Ni2Ag2Cu3Al3 (Cm), at 3 GPa by DFT-LDA → N(E) within ~0.2 eV of E_F 0.381 states/eV per atom
IrPd3Ge4 (C2/m, monoclinic) by GGA-PBEsol → E_f -0.35 eV per atom
Cu2SiSe3 (P21/c, monoclinic) by GGA-PBEsol → calculated minimum direct band gap 0.806 eV
YSO (P1, triclinic) by HISS → electron effective mass 0.94 m_e
Sn4PbS2Te3 (I4/mmm, tetragonal) by HSEsol → calculated E_gap 0.00 eV
β-GaSe (P63/mmc, hexagonal), +1% [11-20] uniaxial strain by rev-vdW-DF2 → strain energy per atom 0.581 meV/atom, applied uniaxial stress (σ > 0 for tension) 0.801 GPa
hcp Ni (P63/mmc) by DFT-LDA → net magnetization 0.61 μB per atom; vs experiment: Ni (Fm-3m): saturation moment per atom = 0.606 μB (at absolute zero)
Zn2BeSe2Te (P3m1, trigonal), ε_biax = +1.5% in the (10-10) plane by TM → harmonic mean of the directional hole effective masses 0.325 m_e
TaCr2Ga (P4/mmm) by PBEsol+DMFT → largest paramagnetic-state d-shell local moment at long times 1.242 μB, instantaneous d-shell moment (maximum over sites) 2.323 μB, mass enhancement factor 2.477
YAgSe2 (C2/m) by PET-OMAD-S (machine-learned potential) → VRH shear modulus G 19.11 GPa, polycrystalline Young's modulus (Hill) 49.97 GPa, polycrystalline Poisson's ratio ν (Hill average) 0.308, longitudinal wave velocity of the polycrystalline aggregate 3.414 km/s, polycrystalline shear wave velocity 1.800 km/s, Debye temperature from elastic constants 205.0 K
LiTePSe (R3m, rhombohedral) by DFT-LDA (remark: doubtful: the gap is so narrow that the bands may be inverted) → electron effective mass 0.07 m_e
PtWHf2 (P4/mmm, tetragonal) by PET-OMAD-S (machine-learned potential) → E_f -0.54 eV per atom
Cr3V2 (I4/mmm, tetragonal) by MS-B86bl (remark: doubtful: it includes the strain energy of another functional's geometry) → E_f -0.01 eV per atom
CuRhCe2Ge4 (Amm2, orthorhombic) by GGA-PBEsol → largest local magnetic moment (spin contribution) 0.415 μB
Cs4RbKP2 (P-6m2) by r²SCAN → volume 43.1 Å³/atom
CaZrN2 (R-3m) by GGA-PBEsol → E_f -1.66 eV per atom
ReW3S8 (P-6m2, hexagonal), ε_biax = +1.5% in the (0001) plane by GFN1-xTB (tight binding) (remark: doubtful: it relaxed to a cell whose proportions differ from the given one's by over 8%) → N(E) within ~0.4 eV of E_F 0.185 states/eV per atom, strain energy per atom 5.113 meV/atom, half-trace of the in-plane stress tensor (compression negative) 3.221 GPa
Rb2SBr4 (I4/mmm), +3% shear strain between [100] and [001] by PBEsol0 → calculated minimum direct band gap 3.875 eV
CrZrSe4 (P2/m, monoclinic) by vdW-DF-C09 → net magnetization 0.38 μB per atom
W3Pt (Pm-3n), on the lattice of V3Pt by WC (remark: doubtful) → N(E) within ~0.2 eV of E_F 0.794 states/eV per atom
double perovskite AlLiK2H6 by r²SCAN → energy at which optical absorption first reaches 10 per micrometre 5.676 eV, reflectivity at 589 nm 9.184 %, index of refraction n for 589 nm light 1.870, 589 nm extinction coefficient 0.000, index of refraction n for 193 nm light 2.814, 193 nm extinction coefficient 1.664
ReMo3S8 (Imm2) by optB88-vdW (remark: doubtful: it includes the strain energy of another functional's geometry) → E_f -0.91 eV per atom
FeCuBr2I2 (P1, triclinic) by MACE-MPA-0 (machine-learned potential) → VRH shear modulus G 4.43 GPa, polycrystalline Young's modulus (Hill) 10.64 GPa, polycrystalline Poisson's ratio ν (Hill average) 0.200, longitudinal wave velocity of the polycrystalline aggregate 1.724 km/s, polycrystalline shear wave velocity 1.055 km/s, Debye temperature from elastic constants 104.0 K
RbV2S2O (P4/mmm), on the lattice of CsV2S2O by r2SCAN+D3(BJ)-ATM → net magnetization 0.00 μB per atom